We ran RPBE on rescaled r²SCAN geometries on a free-standing 0.44 nm diameter [100] nanowire of TaAs [I41md] (3 atoms per repeat, as TaAs2) (remark: the relaxation wasn't fully converged) and found that its maximum atomic magnetic moment is 0.70 μB, its minimum atomic magnetic moment m_min (negative when opposite to the largest moment) is -0.06 μB and its sum of local magnetic moments per 3-atom cell is 0.58 μB.

We ran RPBE on rescaled r²SCAN geometries on an unsupported (001) film with a thickness of 0.32 nm, made of orthorhombic RhSi [#62] (atomic layers: 4, termination: Si on Rh (both surfaces), as-cut outer layer spacing: 0.93 Å) (remark: the relaxation wasn't fully converged; functionals differ widely on its moments) and found that its maximum atomic magnetic moment is 0.20 μB, its minimum atomic magnetic moment m_min (negative when opposite to the largest moment) is 0.07 μB and its sum of local magnetic moments per 4-atom cell is 0.54 μB.

When an unsupported Ø 0.96 nm nanowire with [100] axial orientation, made of cubic CoAl [#221] (18 atoms/cell, cell formula Al9Co9) is calculated with r²SCAN on rescaled PBEsol geometries, the maximum atomic magnetic moment is 1.65 μB, the minimum atomic magnetic moment m_min (negative when opposite to the largest moment) is -1.20 μB and the sum of local magnetic moments per 18-atom cell is 2.24 μB.

When (0001) cleavage with N occupying interstitial sites on the fracture plane in hexagonal Co [#194] (1 N per 4 primitive in-plane unit cells (planar density 4.78 × 10¹⁴ cm⁻²), electrically neutral cell, fracture plane between layers initially 1.98 Å apart) is calculated with PBEsol, the maximum atomic moment m_max at a rigid cleavage opening of 0.25 Å is 1.80 μB, the maximum atomic moment m_max at a rigid cleavage opening of 0.45 Å is 1.81 μB, the maximum atomic moment m_max at a rigid cleavage opening of 0.49 Å is 1.81 μB, the maximum atomic moment m_max at a rigid cleavage opening of 0.65 Å is 1.82 μB, the maximum atomic moment m_max at a rigid cleavage opening of 0.9 Å is 1.83 μB and the maximum atomic moment m_max at a rigid cleavage opening of 1.4 Å is 1.85 μB.

When an unsupported (0001) film with a thickness of 1.11 nm, made of hexagonal MoP [#187] (7 atomic layers, Mo-terminated on both sides, ordered F adlayer of 5.5 atoms/nm² on the top surface) is calculated with PBEsol on rescaled r²SCAN geometries (remark: functionals differ widely on its moments), the maximum atomic magnetic moment is 0.00 μB.

We ran PBEsol on rescaled r²SCAN geometries on an unsupported (110) film with a thickness of 1.8 nm, made of cubic TiN [#225] (12-layer slab) (remark: functionals differ widely on its moments) and found that its maximum atomic magnetic moment is 0.00 μB.

When an unsupported (100) film with a thickness of 0.44 nm, made of cubic CoSi [#198] (8 atomic planes, top and bottom Co/Si-terminated and truncated 1.32 Å above the next Co/Si plane) is calculated with r2SCAN (remark: magnetic here, unlike the bulk, perhaps spuriously; functionals differ widely on its moments), the maximum atomic magnetic moment is 1.32 μB, the minimum atomic magnetic moment m_min (negative when opposite to the largest moment) is -0.03 μB and the sum of local magnetic moments per 8-atom cell is 3.84 μB.

We ran RPBE on rescaled r²SCAN geometries on an unsupported (110) film with a thickness of 0.68 nm, made of tetragonal WSi2 [#139] (thickness: 3 atomic layers, adsorbate: F (ordered, top side only), coverage: 5.6 atoms/nm²) and found that its maximum atomic magnetic moment is 0.26 μB, its minimum atomic magnetic moment m_min (negative when opposite to the largest moment) is 0.00 μB and its sum of local magnetic moments per 10-atom cell is 0.43 μB.

When an unsupported (10-10) film with a thickness of 1.26 nm, made of hexagonal WC [#187] (asymmetric slab of 10 atomic layers, C-terminated top surface) is calculated with PBEsol on rescaled r²SCAN geometries (remark: functionals differ widely on its moments), the maximum atomic magnetic moment is 0.00 μB.

When an unsupported Ø 0.46 nm nanowire with [2-1-10] axial orientation, made of hexagonal VSi2 [#180] (6 atoms/cell, cell formula V2Si4) is calculated with PBEsol on rescaled r²SCAN geometries (remark: its moments gain little, and may vanish with more k-points), the maximum atomic magnetic moment is 1.16 μB, the minimum atomic magnetic moment m_min (negative when opposite to the largest moment) is -1.15 μB and the sum of local magnetic moments per 6-atom cell is 0.01 μB.

We ran RPBE on rescaled r²SCAN geometries on an unsupported (111) film with a thickness of 0.67 nm, made of cubic Nb [#229] (7-layer slab) (remark: functionals differ widely on its moments) and found that its maximum atomic magnetic moment is 0.00 μB.

When cleavage on the (311) plane of MgO [Fm-3m] (cut between atomic planes 0.63 Å apart, with O outermost on one side and Mg on the other) is calculated with r2SCAN (remark: may depend on the slab's thickness), the maximum local magnetic moment at large rigid separation is 0.71 μB.

When an unsupported (0001) film with a thickness of 1.01 nm, made of hexagonal TaN [#187] (7 atomic layers, symmetric Ta termination) is calculated with r2SCAN (remark: magnetic here, unlike the bulk, perhaps spuriously; functionals differ widely on its moments; another spin state competes), the maximum atomic magnetic moment is 0.21 μB, the minimum atomic magnetic moment m_min (negative when opposite to the largest moment) is 0.00 μB and the sum of local magnetic moments per 7-atom cell is 0.44 μB.

When a free-standing 0.5 nm thick (100) film of TaP [I41md] (3 atomic layers) is calculated with PBEsol on rescaled r²SCAN geometries, the maximum atomic magnetic moment is 0.19 μB, the minimum atomic magnetic moment m_min (negative when opposite to the largest moment) is -0.01 μB and the sum of local magnetic moments per 12-atom cell is 0.44 μB.

We ran PBEsol on rescaled r²SCAN geometries on an unsupported Ø 0.98 nm nanowire with [111] axial orientation, made of cubic Ta [#229] (12 atoms/cell) (remark: functionals differ widely on its moments) and found that its maximum atomic magnetic moment is 0.00 μB.

We ran r2SCAN on cleavage through a sheet of interstitial H in the (10-10) plane of AlN [P63mc] (wurtzite structure, 1.62 H per nm² or 1 per 4 primitive cells of the plane, neutral cell, cut between atomic planes 1.79 Å apart, with Al and N outermost on both sides) and found that its maximum atomic moment m_max at a rigid cleavage opening of 0.25 Å is 0.30 μB, its maximum atomic moment m_max at a rigid cleavage opening of 0.45 Å is 0.29 μB, its maximum atomic moment m_max at a rigid cleavage opening of 0.65 Å is 0.28 μB, its maximum atomic moment m_max at a rigid cleavage opening of 0.9 Å is 0.26 μB, its maximum atomic moment m_max at a rigid cleavage opening of 1.4 Å is 0.23 μB and its maximum atomic moment m_max at a rigid cleavage opening of 2.2 Å is 0.19 μB.

When an unsupported Ø 0.44 nm nanowire with [110] axial orientation, made of cubic Rh [#225] (3 atoms/cell) is calculated with PBEsol on rescaled r²SCAN geometries (remark: the relaxation wasn't fully converged), the maximum atomic magnetic moment is 0.67 μB, the minimum atomic magnetic moment m_min (negative when opposite to the largest moment) is 0.47 μB and the sum of local magnetic moments per 3-atom cell is 1.61 μB.

We ran r2SCAN on a free-standing 0.69 nm thick (111) film of TiAl [P4/mmm] (indices of the four-atom cell, 3 atomic layers) (remark: magnetic here, unlike the bulk, perhaps spuriously; functionals differ widely on its moments) and found that its maximum atomic magnetic moment is 1.04 μB, its minimum atomic magnetic moment m_min (negative when opposite to the largest moment) is -0.02 μB and its sum of local magnetic moments per 6-atom cell is 2.30 μB.

We ran PBEsol on rescaled r²SCAN geometries on an unsupported Ø 0.46 nm nanowire with [110] axial orientation, made of cubic CoSi2 [#225] (5 atoms/cell, cell formula Co2Si3) (remark: functionals differ widely on its moments) and found that its maximum atomic magnetic moment is 0.08 μB, its minimum atomic magnetic moment m_min (negative when opposite to the largest moment) is 0.00 μB and its sum of local magnetic moments per 5-atom cell is 0.10 μB.

We ran PBEsol on rescaled r²SCAN geometries on an unsupported Ø 1.25 nm nanowire with [100] axial orientation, made of tetragonal NbAs [#109] (24 atoms/cell, cell formula Nb12As12) (remark: partly reconstructed from the ideal cut; functionals differ widely on its moments; its moments gain little, and may vanish with more k-points) and found that its maximum atomic magnetic moment is 0.00 μB.

When an unsupported Ø 0.96 nm nanowire with [111] axial orientation, made of cubic RuAl [#221] (28 atoms/cell, cell formula Al14Ru14) is calculated with r2SCAN (remark: magnetic here, unlike the bulk, perhaps spuriously; functionals differ widely on its moments), the maximum atomic magnetic moment is 0.70 μB, the minimum atomic magnetic moment m_min (negative when opposite to the largest moment) is -0.02 μB and the sum of local magnetic moments per 28-atom cell is 5.12 μB.

When an unsupported Ø 0.48 nm nanowire with [001] axial orientation, made of orthorhombic Ni2Si [#62] (12 atoms/cell, cell formula Ni8Si4) is calculated with RPBE on rescaled r²SCAN geometries (remark: functionals differ widely on its moments; its moments gain little, and may vanish with more k-points), the maximum atomic magnetic moment is 0.06 μB, the minimum atomic magnetic moment m_min (negative when opposite to the largest moment) is -0.02 μB and the sum of local magnetic moments per 12-atom cell is 0.05 μB.

When a free-standing 0.96 nm diameter [111] nanowire of IrAl [Pm-3m] (28 atoms per repeat, as Al14Ir14) is calculated with r2SCAN (remark: magnetic here, unlike the bulk, perhaps spuriously; functionals differ widely on its moments; another spin state competes), the maximum atomic magnetic moment is 0.12 μB, the minimum atomic magnetic moment m_min (negative when opposite to the largest moment) is 0.00 μB and the sum of local magnetic moments per 28-atom cell is 0.82 μB.

When an unsupported Ø 0.78 nm nanowire with [111] axial orientation, made of cubic Al3Sc [#221] (20 atoms/cell, cell formula Al15Sc5) is calculated with r2SCAN (remark: magnetic here, unlike the bulk, perhaps spuriously; another spin state competes), the maximum atomic magnetic moment is 0.03 μB, the minimum atomic magnetic moment m_min (negative when opposite to the largest moment) is 0.00 μB and the sum of local magnetic moments per 20-atom cell is 0.07 μB.